Relaxed structures from a DFT study of Al on Zn's site next to In on Zn's site in ZnSe (F-43m)

They can include metastable forms, forms that only their symmetry keeps from distorting, and reference structures, such as a clean host or a free molecule. Many lattices were held, and may come from another functional. Learned potentials proposed many of the starting structures, and made any amorphous part.

A supercell with the defect (1 Al, 1 In, 108 Se and 106 Zn atoms), relaxed in r2SCAN:
216
Lattice="0 16.9995 0 -16.9995 0 0 0 0 16.9995" pbc="T T T"
Zn -14.178 2.824 0.004
Zn -8.494 2.833 0.005
Zn -2.826 2.831 0.006
Zn -11.342 5.692 0.029
Zn -5.66 5.67 0.008
Zn 0 5.673 0
Zn -8.492 8.507 0.021
Zn -2.828 8.504 0.004
Zn -5.658 11.336 0.007
Zn -8.505 14.157 0
Zn -2.823 14.165 0.001
Zn -5.643 16.991 0.023
Se -15.589 1.41 1.422
Se -9.916 1.417 1.415
Se -4.238 1.415 1.427
Se -12.757 4.247 1.419
Se -7.075 4.249 1.422
Se -1.417 4.256 1.417
Se -15.585 7.093 1.411
Se -9.908 7.087 1.429
Se -4.246 7.09 1.421
Se -12.751 9.935 1.396
Se -7.076 9.931 1.431
Se -1.414 9.927 1.415
Se -9.915 12.743 1.419
Se -15.58 12.762 1.401
Se -4.248 12.759 1.422
Se -12.747 15.583 1.414
Se -7.082 15.575 1.416
Se -1.413 15.588 1.414
Zn -11.338 2.831 2.83
Zn -5.655 2.833 2.83
Zn -0.006 2.831 2.827
Zn -14.174 5.667 2.826
Zn -8.496 5.661 2.834
Zn -2.836 5.669 2.836
Zn -11.342 8.508 2.804
Zn -5.665 8.503 2.838
Zn -0.004 8.504 2.828
Zn -14.176 11.341 2.815
Zn -8.493 11.349 2.85
Zn -2.834 11.339 2.834
Zn -11.34 14.154 2.824
Zn -5.668 14.167 2.844
Zn -0.001 14.165 2.823
Zn -14.167 16.993 2.829
Zn -8.502 16.995 2.822
Zn -2.842 16.987 2.842
Se -7.077 1.408 4.238
Se -1.428 1.415 4.238
Se -9.919 4.248 4.25
Se -4.25 4.249 4.25
Se -15.595 4.255 4.238
Se -12.758 7.101 4.225
Se -7.076 7.074 4.249
Se -1.421 7.09 4.247
Se -15.589 9.924 4.24
Se -9.903 9.883 4.221
Se -12.757 12.74 4.239
Se -1.422 12.759 4.248
Se -15.585 15.577 4.245
Se -9.915 15.573 4.242
Se -12.753 1.414 4.252
Se -4.252 9.925 4.252
Se -7.089 12.78 4.279
Se -4.275 15.591 4.275
Zn -8.474 2.836 5.635
Zn -11.332 5.7 5.635
Zn -11.348 11.27 5.605
Zn -11.357 16.959 5.637
Zn -0.023 16.991 5.643
Zn -5.7 0.001 5.7
Zn -14.183 2.838 5.651
Zn -2.83 2.833 5.655
Zn -5.666 5.658 5.667
Zn -0.008 5.67 5.661
Zn -14.179 8.501 5.655
Zn -8.494 8.486 5.665
Zn -2.838 8.503 5.665
Zn -5.669 11.343 5.669
Zn -0.007 11.336 5.658
Zn -14.176 14.152 5.657
Zn -8.509 14.197 5.709
Zn -2.844 14.167 5.668
Se -15.62 1.418 7.041
Se -12.774 4.301 7.029
Se -9.905 12.65 6.996
Se -9.929 1.412 7.052
Se -4.238 1.408 7.077
Se -7.088 4.24 7.088
Se -1.422 4.249 7.075
Se -15.599 7.094 7.073
Se -9.913 7.077 7.083
Se -4.249 7.074 7.076
Se -12.757 9.903 7.074
Se -7.072 9.899 7.072
Se -1.431 9.931 7.076
Se -15.588 12.741 7.08
Se -4.279 12.78 7.089
Se -12.752 15.558 7.087
Se -1.416 15.575 7.082
Se -7.187 15.699 7.187
Zn -11.399 13.966 8.384
Zn -14.246 16.961 8.449
Zn -5.636 2.836 8.474
Zn -0.005 2.833 8.494
Zn -11.405 2.88 8.45
Zn -14.183 5.685 8.496
Zn -8.511 5.657 8.511
Zn -2.835 5.661 8.496
Zn -11.335 8.495 8.495
Zn -5.665 8.486 8.494
Zn -0.021 8.506 8.492
Zn -14.188 11.306 8.499
Zn -8.493 11.309 8.494
Zn -2.85 11.349 8.493
Zn -5.71 14.197 8.509
Zn -0.001 14.157 8.504
Zn -2.822 16.995 8.502
Al -8.737 0.068 8.736
Se -13.004 1.568 9.793
Se -9.765 15.101 9.765
Se -7.054 1.412 9.929
Se -1.416 1.418 9.916
Se -9.922 4.224 9.922
Se -4.25 4.247 9.919
Se -15.631 4.298 9.907
Se -12.75 7.079 9.916
Se -7.083 7.077 9.914
Se -1.429 7.087 9.908
Se -15.597 9.899 9.919
Se -9.913 9.904 9.913
Se -4.221 9.883 9.904
Se -6.996 12.65 9.905
Se -12.786 12.709 9.925
Se -1.419 12.743 9.915
Se -15.589 15.563 9.923
Se -4.242 15.573 9.915
In -10.646 0.64 10.643
Zn -16.992 0.002 11.328
Zn -2.831 2.831 11.339
Zn -11.333 5.659 11.333
Zn -5.635 5.7 11.333
Zn -0.029 5.692 11.342
Zn -14.168 8.495 11.337
Zn -8.495 8.495 11.336
Zn -2.804 8.508 11.342
Zn -11.33 11.321 11.33
Zn -5.604 11.271 11.349
Zn -16.973 11.355 11.336
Zn -2.824 14.154 11.34
Zn -14.272 2.903 11.381
Zn -8.451 2.881 11.407
Zn -8.384 13.966 11.399
Zn -14.077 14.249 11.379
Zn -5.638 16.959 11.357
Se -12.593 15.728 12.591
Se -15.548 12.782 12.73
Se -1.414 15.583 12.747
Se -15.594 1.407 12.77
Se -4.253 1.414 12.753
Se -1.419 4.248 12.757
Se -12.761 4.259 12.761
Se -7.029 4.301 12.774
Se -15.591 7.087 12.755
Se -9.916 7.078 12.75
Se -4.225 7.101 12.759
Se -12.751 9.911 12.751
Se -7.075 9.903 12.758
Se -1.397 9.935 12.752
Se -9.925 12.709 12.786
Se -4.239 12.74 12.757
Se -7.087 15.558 12.752
Se -9.796 1.566 13.001
Zn -11.381 14.25 14.075
Zn -14.074 16.946 14.073
Zn -5.651 2.837 14.184
Zn -0.004 2.824 14.178
Zn -14.176 5.675 14.177
Zn -8.496 5.685 14.184
Zn -2.826 5.667 14.175
Zn -16.994 8.512 14.172
Zn -11.337 8.496 14.168
Zn -5.655 8.501 14.179
Zn -8.5 11.307 14.188
Zn -2.815 11.341 14.177
Zn -14.16 11.355 14.16
Zn -16.975 14.172 14.157
Zn -5.657 14.152 14.176
Zn -8.45 16.962 14.245
Zn -2.829 16.993 14.167
Zn -11.381 2.903 14.271
Se -12.731 12.783 15.547
Se -15.549 15.601 15.549
Se -12.77 1.407 15.593
Se -7.042 1.418 15.619
Se -1.422 1.41 15.589
Se -15.588 4.25 15.588
Se -9.907 4.298 15.631
Se -4.238 4.255 15.595
Se -12.755 7.087 15.59
Se -7.073 7.094 15.599
Se -1.411 7.093 15.585
Se -15.576 9.933 15.576
Se -9.919 9.899 15.596
Se -4.24 9.924 15.589
Se -7.08 12.741 15.588
Se -1.401 12.762 15.58
Se -9.924 15.563 15.588
Se -4.245 15.577 15.585
Zn -11.328 0.002 16.992
Zn -14.172 8.512 16.994
Zn -16.995 11.339 16.995
Zn -11.337 11.355 16.972
Zn -14.158 14.172 16.975
Zn -16.981 16.99 16.981
